Computed values

the reaction CH2CH* + O* → CH2C* + OH* on Mo(321); harmonic transition-state theory on rev-vdW-DF2 (remark: this method missed its lab check on barriers); log10 of the forward reaction rate per site in s⁻¹ at unit coverages and 200 °C 1.8; log10 of the forward reaction rate per site in s⁻¹ at unit coverages and 300 °C 3.8; log10 of the forward reaction rate per site in s⁻¹ at unit coverages and 400 °C 5.3; log10 of the backward rate constant in site⁻¹ s⁻¹ at 300 °C and unit coverages 5.8
reaction Ru(cod)(CO)3* → Ru(cyclo[CCH2CH2CHCHCH2CH2CH])(CO)3* + H* on Ru(0001), cod: 1,5-cyclooctadiene; harmonic transition-state theory on RPBE//rev-vdW-DF2 (remark: a ligand is bound by another atom than usual); log10 of the rate constant of the forward reaction in s⁻¹ at 200 °C 7.2; log10 of the rate constant of the forward reaction in s⁻¹ at 300 °C 8.2; log10 of the rate constant of the forward reaction in s⁻¹ at 400 °C 8.9; log10 of the backward rate constant in site⁻¹ s⁻¹ at 300 °C and unit coverages 6.0